Simulation summary

formula; symmetry; system; theory; cubic forces at classical thermal displacements percent of harmonic; four phonon percent of heat carrying phonons scattering; tunnelling percent of conductivity
Dy2TiO5; Pnma; at 300 K; DFT (r2SCAN); 14; 3; 7